DFT results

DFT (PBE) predicts that Cu$_{7}$InO$_{4}$ (P2/m, No. 10) (-3% uniaxial strain parallel to [001]) has an E(ε) − E(0) of 1.519 meV per atom and a uniaxial stress (tension positive) of -1.076 GPa.
PET-MAD-S 1.6 (machine-learned potential) predicts that ZrWMo2N4 (P2/m) (+1.5% uniaxial strain along [010]) has an E(ε) − E(0) of 2.300 meV per atom and a uniaxial stress (tension positive) of 4.777 GPa.